Calculations on Pca2₁ ZrO₂ with 6.25% Sr on cation sites, compensated by vacancies on 3.12% of O sites ((001) layer biaxially strained by +2%, one Zr₃₀Sr₂O₆₂ quasirandom cell, no configurational averaging) with r2SCAN+rVV10 yield a mean Z* of Sr of 2.62 e, a mean Z* of Zr of 5.31 e and a mean Z* of O of -2.66 e. Calculations on the reaction Ru(dmbd)(CO)3 → Ru(dmbd)(CO)2* + CO* (Ru(dmbd)(CO)3 = tricarbonyl(2,3-dimethylbutadiene)ruthenium) at a full inhibitor layer of pyridine (bound by pyridine → pyridine*; 2.5 per nm²) on bare (0001) face of ruthenium (in-plane cell area 1.57 nm², pressure of the gas 10 Pa) with transition-state theory on rev-vdW-DF2//r2SCAN+rVV10 (remark: not checked against measurements; from a constrained structure, not a true saddle; other bonds change too; the inhibitors move aside, over an unknown barrier; the rate leaves out the wait in a deeper state, so may be far too fast; the top may be a constrained point on the way into the layer; with estimated vibrations) yield a log10(k/s⁻¹) from the adsorbed state at 250 °C of -5.7. Calculations on the gas-phase reaction MoO2Cl2(thf) → MoO2Cl2 + THF (thf: tetrahydrofuran) with a collision-limit estimate on ωB97M(2)//PBE0-D3(BJ) (remark: not checked against measurements) yield an upper-limit estimate of log10(k_∞ / s⁻¹) at T = 200 °C of 12.0. With HSE06 (relaxed in HSE06), we obtain for the self-trapped-hole peroxide state (q = +2) in a-In-Ga-Zn-O with In:Ga:Zn = 3:1:2 (on atoms within a few Å of an O site at the VBM, initially bonded to Zn (1.96 Å), In (2.05 Å) and In (2.07 Å)) (remark: a learned potential made the glass; not checked against measurements, and a related check on crystals missed; one site in one model) a U_eff of -0.41 eV. With r2SCAN+rVV10, we obtain for aluminum- and scandium-doped HfO₂ in the nonpolar Pbcn o-phase (3.12% and 3.12% of cation sites, respectively) with a compensating oxygen deficiency of 1.56% of the O sites (fully relaxed, single Hf₃₀AlScO₆₃ SQS) an Al effective coordination number of 4.8, a mean bond length at Al sites of 1.870 Å, a Hf effective coordination number of 5.8, a mean bond length at Hf sites of 2.077 Å, a Sc effective coordination number of 5.9 and a mean bond length at Sc sites of 2.103 Å. With scalar-relativistic ωB97M-V, we obtain for the Y–Pt pair (neutral atoms, isolated) (lowest electronic state found, head-on collision, vs. center-of-mass energy) (remark: not checked against measurements; lacks spin-orbit coupling, which matters here) a classical turning point at 1 eV of 1.777 Å, a classical turning point at 3 eV of 1.721 Å, a classical turning point at 10 eV of 1.594 Å, a classical turning point at 30 eV of 1.416 Å and a classical turning point at 100 eV of 1.178 Å. Calculations on an aluminum adatom on the (111) face of fcc aluminum (bigger slab supercell, 150 atomic sites, without reconstruction) with RPBE (remark: not checked against measurements) yield an energy of formation, E_f, measured from the bulk of 0.77 eV. Calculations on gaseous SnMe4 with PBE0-D3(BJ) yield a dipole moment of 0.00 D, a HOMO energy level of -7.66 eV, a calculated E_gap (HOMO-LUMO) of 7.29 eV, a zero-point energy (ZPE) of 376.8 kJ/mol, a S°_298 of 402 J/(mol K) and an ω of the strongest IR band (harmonic) of 778 cm-1. Calculations on Y2Ni12P7 [P-6] (r2SCAN structure) with DFT-PBEsol yield an average Fermi velocity of 1.96 ×10⁵ m/s. Calculations on N on O's site with added F near the interface of amorphous SiO₂ on amorphous InGaZnO₄ (model 2) (1.5 Å into the a-InGaZnO₄ from interface 1) with DFT-HSE06 (remark: one site in one model; its depth differs with its charge) yield a net spin moment of the cell at charge +4 of 0.00 μB. With r2SCAN+rVV10, we obtain for the reaction Ru(tmm)(CO)3 → Ru(tmm)(CO)2* + CO (Ru(tmm)(CO)3 = tricarbonyl(trimethylenemethane)ruthenium) at a full inhibitor layer of (dimethylamino)trimethylsilane (bound by SiMe3(NMe2) + H* → SiC3H9* + C2H7N; 2.7 per nm²) on amorphous MoO₃ with an OH density of 4.1 nm⁻², as a model of native Mo oxide (in-plane cell area 1.46 nm²) (remark: one patch of a glass that a learned potential made) a reacting Ru-O distance at the transition state of 2.82 Å and a reacting Ru-C distance at the transition state of 2.99 Å. With DFT-PBEsol, we obtain for W_3 on the (101) face of α-cristobalite SiO₂, single silanol number 4.9 OH/nm² (lowest-lying isomer found, unreacted with the support) (remark: the same calculation in r2SCAN+rVV10 missed its lab check; rests on an intact structure that is metastable against reacting with the surface) an average adatom–adatom binding energy per atom of the cluster, isolated-adatom reference (positive = attractive) of 3.77 eV, a ΔE per atom relative to bulk metal of 4.88 eV and an average energy per atom needed to remove all atoms of the cluster from the surface to vacuum as free atoms of 4.26 eV.